First-principles data

We ran r²SCAN+rVV10 on tetragonal In2CuAgSe4 (space group #82) and found that its formation energy from the elements is -0.5 eV/atom. We ran DFT-HSE06 on monoclinic SnScRbO4 (space group #12) and found that its formation energy from the elements is -2.4 eV/atom. When orthorhombic Ti4Fe2ZnCaO12 (space group #71) is calculated with r²SCAN+U, the formation energy from the elements is -2.8 eV/atom. We ran r²SCAN+rVV10 on hexagonal TiBaSi3O9 (space group #188) and found that its formation energy from the elements is -3.2 eV/atom. We ran r²SCAN+rVV10 on cubic Cs3SbS3 (space group #198) and found that its formation energy from the elements is -1.2 eV/atom. When bismutocolumbite (bismuth niobate) is calculated with HSE06+D3, the formation energy from the elements is -2.1 eV/atom. We ran DFT-r2SCAN on Mg2Cu (space group Fddd) and found that its formation energy from the elements is -0.1 eV/atom. When it is measured, the formation enthalpy is -28.8 kJ/mol (298 K). When monoclinic GeSbSe (space group #12) is calculated with rev-vdW-DF2, the formation energy from the elements is -0.1 eV/atom. When AgInSeS (space group Cc) is calculated with r²SCAN+rVV10, the formation energy from the elements is -0.5 eV/atom. We ran DFT-r2SCAN on Hf2CS MAX phase (space group P63/mmc) and found that its formation energy from the elements is -1.5 eV/atom. We ran DFT-r2SCAN on orthorhombic Mo2WTi3B4 (space group #38) and found that its formation energy from the elements is -0.7 eV/atom. When rhombohedral ZrPdF6 (space group #148) is calculated with DFT-r2SCAN, the formation energy from the elements is -3.0 eV/atom. We ran DFT-r2SCAN on tetragonal AlInSe2 (space group #140) and found that its formation energy from the elements is -0.8 eV/atom. We ran r²SCAN+rVV10 on Mg4Ta6O19 (space group I23) and found that its formation energy from the elements is -3.0 eV/atom. We ran DFT-r2SCAN on trigonal Sn2Bi2Te5 (space group #164) and found that its formation energy from the elements is -0.3 eV/atom. We ran DFT-r2SCAN on monoclinic InZnAgSe3 (space group #8) and found that its formation energy from the elements is -0.6 eV/atom. We ran DFT-r2SCAN on orthorhombic Sc5As4S (space group #71) and found that its formation energy from the elements is -1.7 eV/atom. When monoclinic Hg2PbO4 (space group #12) is calculated with DFT-r2SCAN, the formation energy from the elements is -0.6 eV/atom. We ran r²SCAN+rVV10 on monoclinic LuCs3I6 (space group #5) and found that its formation energy from the elements is -1.6 eV/atom. When orthorhombic Li2B2S5 (space group #63) is calculated with r²SCAN+rVV10, the formation energy from the elements is -0.8 eV/atom. We ran r²SCAN+U on monoclinic Ta2MnZn2O8 (space group #15) and found that its formation energy from the elements is -2.6 eV/atom. When trigonal Bi2Ge2S5 (space group #164) is calculated with r²SCAN+D4, the formation energy from the elements is -0.3 eV/atom. When rhombohedral NaSbTe2 (space group #166) is calculated with DFT-r2SCAN, the formation energy from the elements is -0.5 eV/atom. When CaFe3Ti4O12 (space group Im-3) is calculated with r²SCAN+U, the formation energy from the elements is -2.8 eV/atom.